Crystal & Theory & Remark & Result \\
\hline
rhombohedral gallium oxide (0001)/Ca$_2$ZnN$_2$(001) heterojunction & r2SCAN+rVV10 with HSE06 band edges & - & E$_v$(Ga$_2$O$_3$) - E$_v$(Ca$_2$ZnN$_2$) -4.23 eV; E$_c$(Ga$_2$O$_3$) - E$_c$(Ca$_2$ZnN$_2$) -1.19 eV \\
Al$_6$Ge$_5$(10$\bar{1}$1)/bismuth metasilicate (100) heterojunction & r2SCAN+rVV10 with HSE06 band edges & - & E$_v$(Al$_6$Ge$_5$) - E$_v$(Bi$_2$SiO$_5$) 2.49 eV; E$_c$(Al$_6$Ge$_5$) - E$_c$(Bi$_2$SiO$_5$) -0.436 eV \\
Pnma YF3(010) on F-43m SiC(110) & r2SCAN+rVV10 with HSE06 band edges & - & E$_v$(YF$_3$) - E$_v$(SiC) -5.63 eV; E$_c$(YF$_3$) - E$_c$(SiC) 2.46 eV \\
lanthanum fluoride selenide (10$\bar{1}$0)/lithium fluoride (100) heterojunction & r2SCAN+rVV10 with HSE06 band edges & - & E$_v$(LaSeF) - E$_v$(LiF) 4.55 eV; E$_c$(LaSeF) - E$_c$(LiF) -4.85 eV \\
lead sulfide (111)/BaCu$_2$Se$_2$(101) heterojunction & r2SCAN+rVV10 with HSE06 band edges & - & E$_v$(PbS) - E$_v$(BaCu$_2$Se$_2$) -0.0781 eV; E$_c$(PbS) - E$_c$(BaCu$_2$Se$_2$) -1.32 eV \\
Fm-3m KCl(100) on R-3m Ca2AsI(10-14) & r2SCAN+rVV10 with HSE06 band edges & - & E$_v$(KCl) - E$_v$(Ca$_2$AsI) -4.49 eV; E$_c$(KCl) - E$_c$(Ca$_2$AsI) -0.00109 eV \\
P4/nmm LaOCl(001) on P4/nmm PrOI(001), fit 2 & r2SCAN+rVV10 with HSE06 band edges & 4f levels left out & E$_v$(LaOCl) - E$_v$(PrOI) -1.15 eV; E$_c$(LaOCl) - E$_c$(PrOI) 0.133 eV \\
zinc selenide (110)/zinc gallate (110) heterojunction & r2SCAN+rVV10 with HSE06 band edges & - & E$_v$(ZnSe) - E$_v$(ZnGa$_2$O$_4$) 2.44 eV; E$_c$(ZnSe) - E$_c$(ZnGa$_2$O$_4$) 0.364 eV \\
hexagonal boron nitride (0001)/thorium disulfide (001) heterojunction & r2SCAN+rVV10 with HSE06 band edges & - & E$_v$(BN) - E$_v$(ThS$_2$) -1.68 eV; E$_c$(BN) - E$_c$(ThS$_2$) 2.18 eV \\
potassium chloride (100)/LuNiSb(100) heterojunction & r2SCAN+rVV10 with HSE06 band edges & - & E$_v$(KCl) - E$_v$(LuNiSb) -5.95 eV; E$_c$(KCl) - E$_c$(LuNiSb) 0.304 eV \\
potassium magnesium fluoride (100)/strontium disulfide (001) heterojunction & r2SCAN+rVV10 with HSE06 band edges & - & E$_v$(KMgF$_3$) - E$_v$(SrS$_2$) -3.54 eV; E$_c$(KMgF$_3$) - E$_c$(SrS$_2$) 3.88 eV \\
magnesium fluoride (100)/tetragonal germanium dioxide (100) heterojunction, fit 3 & r2SCAN+rVV10 with HSE06 band edges & - & E$_v$(MgF$_2$) - E$_v$(GeO$_2$) -2.17 eV; E$_c$(MgF$_2$) - E$_c$(GeO$_2$) 3.72 eV \\
magnesium oxide (100)/SrZn$_2$As$_2$(0001) heterojunction, fit 2 & r2SCAN+rVV10 with HSE06 band edges & - & E$_v$(MgO) - E$_v$(SrZn$_2$As$_2$) -3.18 eV; E$_c$(MgO) - E$_c$(SrZn$_2$As$_2$) 2.42 eV \\
P42/mnm TiO2(101) on Pmmn CrSBr(001) & r2SCAN+rVV10 with HSE06 band edges & - & E$_v$(TiO$_2$) - E$_v$(CrSBr) 0.160 eV; E$_c$(TiO$_2$) - E$_c$(CrSBr) 1.80 eV \\
magnesium titanate (0001)/Ca$_2$AsI(0001) heterojunction & r2SCAN+rVV10 with HSE06 band edges & - & E$_v$(MgTiO$_3$) - E$_v$(Ca$_2$AsI) -1.61 eV; E$_c$(MgTiO$_3$) - E$_c$(Ca$_2$AsI) 1.55 eV \\
Fm-3m MgO(100) on Pm-3m SrZrO3(100) & r2SCAN+rVV10 with HSE06 band edges & - & E$_v$(MgO) - E$_v$(SrZrO$_3$) -0.0510 eV; E$_c$(MgO) - E$_c$(SrZrO$_3$) 1.79 eV \\
sodium bromide (110)/GST124(0001) heterojunction & r2SCAN+rVV10 with HSE06 band edges & - & E$_v$(NaBr) - E$_v$(GeSb$_2$Te$_4$) -2.29 eV; E$_c$(NaBr) - E$_c$(GeSb$_2$Te$_4$) 2.82 eV \\
Fm-3m ZrO2(111) on P-3m1 CaMg2Bi2(0001) & r2SCAN+rVV10 with HSE06 band edges & - & E$_v$(ZrO$_2$) - E$_v$(CaMg$_2$Bi$_2$) -5.03 eV; E$_c$(ZrO$_2$) - E$_c$(CaMg$_2$Bi$_2$) -0.604 eV \\
Fm-3m SrF2(111) on Ibam SiS2(100) & r2SCAN+rVV10 with HSE06 band edges & - & E$_v$(SrF$_2$) - E$_v$(SiS$_2$) -2.39 eV; E$_c$(SrF$_2$) - E$_c$(SiS$_2$) 2.80 eV \\
F-43m ZnTe(110) on Pbcn MgTe2O5(110), fit 2 & r2SCAN+rVV10 with HSE06 band edges & - & E$_v$(ZnTe) - E$_v$(MgTe$_2$O$_5$) 1.60 eV; E$_c$(ZnTe) - E$_c$(MgTe$_2$O$_5$) 0.363 eV \\
SrGd$_2$O$_4$(001)/tetragonal hafnium oxide (100) heterojunction & r2SCAN+rVV10 with HSE06 band edges & 4f levels left out & E$_v$(SrGd$_2$O$_4$) - E$_v$(HfO$_2$) 1.23 eV; E$_c$(SrGd$_2$O$_4$) - E$_c$(HfO$_2$) 0.0165 eV \\
lithium niobate (11$\bar{2}$0)/tetragonal germanium dioxide (100) heterojunction & r2SCAN+rVV10 with HSE06 band edges & - & E$_v$(LiNbO$_3$) - E$_v$(GeO$_2$) -0.861 eV; E$_c$(LiNbO$_3$) - E$_c$(GeO$_2$) 0.425 eV \\
strontium oxide (100)/strontium bismuth tantalate (100) heterojunction & r2SCAN+rVV10 with HSE06 band edges & - & E$_v$(SrO) - E$_v$(SrBi$_2$Ta$_2$O$_9$) 0.793 eV; E$_c$(SrO) - E$_c$(SrBi$_2$Ta$_2$O$_9$) 1.83 eV \\
strontium fluoride (111)/LaSb$_5$O$_{12}$(10$\bar{1}$1) heterojunction, fit 2 & r2SCAN+rVV10 with HSE06 band edges & - & E$_v$(SrF$_2$) - E$_v$(LaSb$_5$O$_{12}$) -1.51 eV; E$_c$(SrF$_2$) - E$_c$(LaSb$_5$O$_{12}$) 2.86 eV \\
rhombohedral alumina(0001)/aluminum arsenide (111)A heterojunction & r2SCAN+rVV10 with HSE06 band edges & - & E$_v$(Al$_2$O$_3$) - E$_v$(AlAs) -3.50 eV; E$_c$(Al$_2$O$_3$) - E$_c$(AlAs) 2.72 eV \\
aluminum arsenide (110)/indium nitride (11$\bar{2}$0) heterojunction & r2SCAN+rVV10 with HSE06 band edges & - & E$_v$(AlAs) - E$_v$(InN) 0.769 eV; E$_c$(AlAs) - E$_c$(InN) 2.06 eV \\
Pm-3m SrTiO3(110) on I-42d CuInS2(110) & r2SCAN+rVV10 with HSE06 band edges & - & E$_v$(SrTiO$_3$) - E$_v$(CuInS$_2$) -2.25 eV; E$_c$(SrTiO$_3$) - E$_c$(CuInS$_2$) -0.103 eV \\
strontium oxide (100)/CaZnF$_4$(001) heterojunction & r2SCAN+rVV10 with HSE06 band edges & - & E$_v$(SrO) - E$_v$(CaZnF$_4$) 3.00 eV; E$_c$(SrO) - E$_c$(CaZnF$_4$) -0.0502 eV \\
magnesium germanide (111)/germanium(111) heterojunction & r2SCAN+rVV10 with HSE06 band edges & - & E$_v$(Mg$_2$Ge) - E$_v$(Ge) -0.459 eV; E$_c$(Mg$_2$Ge) - E$_c$(Ge) -0.708 eV \\
beryllium oxide (10$\bar{1}$0)/sodium bromide (100) heterojunction & r2SCAN+rVV10 with HSE06 band edges & - & E$_v$(BeO) - E$_v$(NaBr) -1.14 eV; E$_c$(BeO) - E$_c$(NaBr) 3.11 eV \\
sodium bromide (100)/Sb$_2$Te$_2$Se(0001) heterojunction & r2SCAN+rVV10 with HSE06 band edges & - & E$_v$(NaBr) - E$_v$(Sb$_2$Te$_2$Se) -2.10 eV; E$_c$(NaBr) - E$_c$(Sb$_2$Te$_2$Se) 3.03 eV \\
barium oxide (100)/silicon(100) heterojunction, fit 2 & r2SCAN+rVV10 with HSE06 band edges & - & E$_v$(BaO) - E$_v$(Si) -1.40 eV; E$_c$(BaO) - E$_c$(Si) 0.712 eV \\